Simulation summary

GGA-PBEsol predicts that a (10-11)-oriented D024 ZrPd3 surface (space group P63/mmc) (t_film = 9.7 Å) has a vacuum work function of 4.21 eV.
GGA-PBEsol gives a (110)-oriented TmPd2Sn surface (space group Fm-3m) (t_film = 4.7 Å) a vacuum work function of 3.07 eV.
HSE predicts that a (0001)-oriented CrAl3 surface (space group P63/mmc) (t_film = 6.8 Å) (remark: doubtful) has a vacuum work function of 4.20 eV.
DFT-LDA predicts that a (001)-oriented MgZrSb surface (space group P4/nmm) (t_film = 14.7 Å) has a vacuum work function of 3.97 eV.
optB88-vdW predicts that a thin (110)-oriented layer of HfPtNiIn (ca. 9 Å thick) has a vacuum work function of 4.46 eV.
HSE06+D3(BJ) predicts that a sheet of ThBrCl (space group P21/m) (1 layer) has a vacuum work function of 4.73 eV.
BEEF-vdW gives a (110)-oriented TiMnRhCo surface (space group F-43m) (t_film = 6.3 Å) a vacuum work function of 4.69 eV.
DFT-LDA predicts that a (100)-oriented Ca5LaN4 surface (space group C2/m) (t_film = 7.6 Å) has a vacuum work function of 3.17 eV.
rev-vdW-DF2 predicts that a (110)-oriented NbIr4Al5 surface (space group P4/mmm) (t_film = 8.4 Å) has a vacuum work function of 5.04 eV.
vdW-DF-cx gives a (100)-oriented YPdAs surface (space group Pnma) (t_film = 13.9 Å) a vacuum work function of 2.74 eV.
HSE predicts that a (110) film of Ta2AuAl (about 8 Å thick, with Sn for the outermost Al) has a vacuum work function of 4.43 eV.
DFT-LDA predicts that the (10-10) surface of HfPtAl (space group P-62m) (12.3 Å film) has a vacuum work function of 4.28 eV.
HSE predicts that the (110) surface of HfZrAuAg (space group P4mm) (7.3 Å film) has a vacuum work function of 4.28 eV.
GGA-PBEsol predicts that the (100) surface of Ti6Ni2N (space group C2/m) (20.1 Å film) has a vacuum work function of 4.62 eV.
GGA-PBEsol gives the (100) surface of YSc4N5 (space group C2/m) (4.6 Å film) a vacuum work function of 3.77 eV.
r2SCAN+SOC gives a (10-11)-oriented YAlSi2 surface (space group P-3m1) (t_film = 10.1 Å) a vacuum work function of 4.27 eV.
r²SCAN gives a (110)-oriented La3NTeSe surface (space group P21/m) (t_film = 11.4 Å) a vacuum work function of 2.56 eV.
r²SCAN predicts that a (100)-oriented BaPt2Ga2 surface (space group P4/nmm) (t_film = 6.7 Å) has a vacuum work function of 3.44 eV.
HSE predicts that a (110)-oriented Cr8Ru surface (space group I4/mmm) (t_film = 18.1 Å) has a vacuum work function of 4.98 eV.
r²SCAN gives a (11-20)-oriented VFe4AlSi2 surface (space group R-3m) (t_film = 7.8 Å) (remark: doubtful) a vacuum work function of 4.85 eV.
GGA-PBEsol predicts that a (110)-oriented NbRuRhAl surface (space group P4mm) (t_film = 4.2 Å) has a vacuum work function of 4.59 eV.
r²SCAN gives the (001) surface of Ti2Au (space group I4/mmm) (16.7 Å film) a vacuum work function of 4.17 eV.
GGA-PBEsol gives a (110) film of Ti3Te4 (about 7 Å thick, with Se for the outermost Te) a vacuum work function of 4.52 eV.
r²SCAN predicts that a (100)-oriented Au4Ag7Sb surface (space group C2/m) (t_film = 13.0 Å) has a vacuum work function of 4.40 eV.